Computed values

r²SCAN run on an N dangling bond (backed by three Ga) near the interface of Al2O3 on GaN(0001), 1.0 Å into the GaN from interface 2, the N face, (000-1), of GaN against Al2O3, total charge +1, reaction: among the atoms of N-H + H on an anion, a step that breaks N-H, O-H, Al-O, Al-O and Al-O and forms N-H, O-Al and O-H (remark: one path at one site in one model; a more direct path may be much lower; more than one step, with one saddle converged; not checked against measurements) finished: ETS relative to isolated DB⁰ + H2(g) + h⁺ at the GaN VBM = -1.94 eV
HISS run on two-Si-backed N dangling-bond trap near Si3N4 on polar-face GaN, 1.8 Å into the amorphous Si3N4 from interface 2, the N face, (000-1), of GaN against Si3N4, total charge +1, reaction: among the atoms of N-H + H on an anion, a step that breaks N-H, N-Si and N-H and forms N-H, N-Si and N-H (remark: one path at one site in one model; a more direct path may be much lower; more than one step, with one saddle converged; not checked against measurements) finished: ETS relative to isolated DB⁰ + H2(g) + h⁺ at the GaN VBM = -3.44 eV